{"compound": "adsorbed CH4 on a hydroxylated rutile SnO2(110) slab with 4.7 terminal OH and 4.7 bridging OH per square nanometre", "system": "adsorbed without dissociation, 0.78/nm²", "method": "RPBE-D3//r2SCAN+rVV10", "remark": "not checked against measurements; depends on the slab's thickness", "binding energy to the surface (negative if bound) [eV]": -0.16}
{"compound": "polar o-Hf0.5Zr0.5O2 co-doped on the cation sublattice with Ga (6.25%) and Ta (6.25%)", "system": "zero external stress, single Hf14Zr14Ga2Ta2O64 SQS cell, lowest-lying free (unconstrained) switching path found, 32-f.u. cell", "method": "r²SCAN", "remark": "not checked against measurements", "polarisation switching barrier [meV per formula unit]": 25.2}
{"compound": "gas-phase reaction HfCpCl3 + Si(OH)(NH2)3 → Hf(OSi(NH2)3)CpCl2 + HCl", "system": "second reactant: a molecular model of a silanol on nitride; surface modeled: silicon nitride", "method": "r2SCAN-D4//ωB97X-D3(BJ)", "remark": "not checked against measurements", "ΔH of reaction at 298 K [kJ mol⁻¹]": -4.4}
{"compound": "hydroxylated α-quartz SiO2(0001) with 9.7 geminal silanols per nm²", "system": "etch step (*O)2Si(OH)2 + H2O(g) → (*O)Si(OH)3 + *OH (H2O breaking the Si-O back bond), 1.44 nm² supercell", "method": "rev-vdW-DF2//r2SCAN+rVV10", "remark": "not checked against measurements", "adsorption energy before reaction (negative if bound) [eV]": -0.50, "energy of the product relative to the separated reactants [eV]": 0.36, "reaction energy ΔE = E(product) − E(separated reactants), most favorable site found [eV]": 0.16}
{"compound": "thermal ALD of Mo on Mo(110) from MoO2Br2, then (CH3)2NNH2", "system": "doses: 10 Pa for 2 s then 100 Pa for 10 s, with 5 s purges", "method": "a mean-field microkinetic model on rev-vdW-DF2 (worse than guessing on published processes)", "remark": "this model missed its lab check; saturation is unsure, as dense layers rebuild the surface; no growth of Mo, with solid MoO2 favoured; that may be false, as this functional puts deposition too far uphill", "net GPC (Mo, 300 °C) [atoms/nm²]": 0.00, "net GPC (Mo, 400 °C) [atoms/nm²]": 0.00}
{"compound": "aq. H2O2 oxidation of Ge(SiH3)2F-SiH3 (Ge-Si bond, SiGe cluster model)", "system": "with 3 extra water molecules treated explicitly, 1 mol L⁻¹ etchant, oxidation via a multistep mechanism", "method": "PBE0-D3(BJ)/SMD//B3LYP-D4", "remark": "this method missed its lab check; ωB97M-V's barriers for Ge and SiGe are far above those from measured etch rates", "maximum Gibbs energy rise from the reactants or any minimum to a later transition state at 25 °C [kJ mol⁻¹]": 96.0, "common logarithm of the transition-state theory (TST) rate per bond per second in 1 molar etchant at 25 °C": -4.0}
{"compound": "gas-phase dissociation V(NEtMe)3⁺ (rearranged) → V(NEtMe)2⁺ + NEtMe", "method": "ωB97M-V//ωB97X-D3(BJ)", "remark": "not checked against measurements", "dissociation energy at 0 K [eV]": 2.93}
{"compound": "inward diffusion of O at the Al-terminated θ-CuAl2(001) surface", "system": "the most weakly bound atom of an adsorbed layer of 9.6 O atoms/nm² (7 per cell), with the others left on the surface, from its most stable site on the surface to that up to 2.15 Å deep", "method": "r2SCAN+rVV10 on rescaled rev-vdW-DF2 geometries", "remark": "not checked against measurements; the layer reconstructs the surface, and other reconstructions may be lower; a whole plane shifted sideways, so it may depend on the slab's size", "overall classical barrier height (ZPE excluded) [eV]": 0.73}
{"compound": "amorphous oxide with a metal composition of In:Ga:Zn = 2:1:1", "system": "Zn atom (neighbours O at 1.87, 1.91, 1.99 and 2.15 Å; nearest metal Ga at 3.10 Å; 1.85 Å from the defect) at an O vacancy (charge +2; the missing O was bonded to 1 In, 1 Ga and 2 Zn; nearest metals Zn at 1.9 Å, Ga at 2.0 Å, In at 2.0 Å, Zn at 2.7 Å and Zn at 3.7 Å)", "method": "HSE06 on r2SCAN geometries", "remark": "such values missed their lab check; a learned potential made the glass; includes a lasting rearrangement of the glass; the sign means little, as η is near 1", "⁶⁷Zn quadrupole coupling C_Q (eQV_zz/h) [MHz]": -24.8, "EFG asymmetry parameter η": 0.85}
{"compound": "the transition state of the gas-phase abstraction AlCl3 + H → AlCl2 + HCl", "system": "doublet path", "method": "ωB97X-D3(BJ)", "magnitude of the imaginary wavenumber [cm⁻¹]": 627, "Al–H bond length (additional bond between the reactants) [angstrom]": 1.98, "Mayer bond order of the additional Al–H bond between the two reactants": 0.32, "sum of Hirshfeld charges on the atoms of the first reactant [e]": -0.08, "α minus β electron population on the first reactant's atoms": 0.88}
{"compound": "polar o-HfO2 co-doped on the cation sublattice with La (12.5%) and W (6.25%)", "system": "zero stress, one Hf26La4W2O64 special quasirandom structure (SQS)", "method": "HSE06 on r2SCAN+rVV10 geometries", "remark": "not checked against measurements", "calculated energy gap (counting any defect levels) [eV]": 3.8}
{"compound": "diamond cubic Si", "space_group": "Fd-3m", "system": "Sb on Si's site next to interstitial C, charge +2, spin 1/2, about Cs symmetry, nucleus: Si with 4 Si at 2.34 to 2.36 Å, 3.25 Å from the atom with the most spin, mean of 2 alike", "method": "HSE", "spin-up minus spin-down electron count in the atom's Voronoi cell [electrons]": 0.038, "PAW-sphere s spin population of the atom [electrons]": 0.003, "p-projected spin magnetization within the atom's PAW sphere [electrons]": 0.016, "atomic d spin population ρd (PAW sphere) [electrons]": 0.001}
{"compound": "the reaction Ni(CH3CH(CH3)NCHCHNC(CH3)CH3)(iPr-dad)* → Ni(iPr-dad)* + CH3CH(CH3)NCHCHNC(CH3)CH3* on Al/Ni-terminated NiAl(110)", "system": "iPr-dad: 1,4-diisopropyl-1,4-diazabutadiene", "method": "harmonic transition-state theory on rev-vdW-DF2", "remark": "this method missed its lab check on barriers; the barrier may be far too high, as the path may not begin at the reactant's lowest pose", "200 °C forward rate constant, log10(k/s⁻¹)": 2.7, "300 °C forward rate constant, log10(k/s⁻¹)": 4.4, "400 °C forward rate constant, log10(k/s⁻¹)": 5.6, "base-10 logarithm of the per-site reverse rate constant in s⁻¹ at 300 °C and unit coverages": -0.1}
{"compound": "clean (0001) surface of ruthenium", "system": "reaction Ru(EtCp)(dmpd) → C14H19Ru* + H* (by C-H scission; Ru(EtCp)(dmpd) = (2,4-dimethylpentadienyl)(ethylcyclopentadienyl)ruthenium) at a full inhibitor layer of acetylacetone (enol) (bound by Hacac → C5H7O2* + ½ H2; 2.5 per nm²), less one molecule per cell,, surface cell area 1.57 nm²", "method": "r2SCAN+rVV10", "remark": "not checked against measurements", "transition-state energy relative to the separated reactants [eV]": -0.46, "activation energy from the adsorbed state [eV]": 0.63, "change in transition-state energy due to the inhibitor (inhibited − uninhibited, most favorable site on each) [eV]": 1.19, "reaction energy from the separated reactants to the adsorbed products [eV]": -1.42}
{"compound": "a shorted capacitor of polar (Pca21) Hf0.5Zr0.5O2 (001) between Cu(111) electrodes", "system": "8 cation planes thick, ordered alloy, fcc Cu strained to fit the film, abrupt single-domain model, polarization counted from cubic fluorite", "method": "RPBE on r2SCAN+rVV10 geometries", "remark": "the same calculation in r2SCAN+rVV10 missed its lab check; includes any change in the interface's bonding", "electron barrier change ΔΦn upon polarization switching (away from the electrode minus toward it) [eV]": -0.44}
{"compound": "single adatom of Co on the Ta(110) substrate capped with one pseudomorphic Mo layer", "method": "transition-state theory on r2SCAN+rVV10", "remark": "not checked against measurements; the added element's arrangement is assumed", "k_hop per path along the easiest direction (T = 25 °C) [s⁻¹]": 140000, "k_hop per path along the easiest direction (T = 100 °C) [s⁻¹]": 3.7e+06, "k_hop per path along the easiest direction (T = 250 °C) [s⁻¹]": 1.5e+08, "k_hop per path along the easiest direction (T = 400 °C) [s⁻¹]": 1.2e+09}